DFT results

monoclinic niobium oxydibromide (NbOBr₂) in C2, No. 5 by r2SCAN+rVV10 (remark: without LO-TO splitting) → highest phonon wavenumber at q = 0 (without LO–TO splitting) 509 cm⁻¹
monoclinic K₂Mn₃S₄ in P2/c, No. 13 by DFT (r2SCAN) (remark: without LO-TO splitting) → highest phonon wavenumber at q = 0 (without LO–TO splitting) 325 cm⁻¹
CaBiO(PO4) in P-1 by DFT (r2SCAN) (remark: without LO-TO splitting) → highest phonon wavenumber at q = 0 (without LO–TO splitting) 1070 cm⁻¹
monoclinic Cs₂RbPaSe₄ in P2/m, No. 10 by r2SCAN+rVV10 (remark: without LO-TO splitting) → highest phonon wavenumber at q = 0 (without LO–TO splitting) 212 cm⁻¹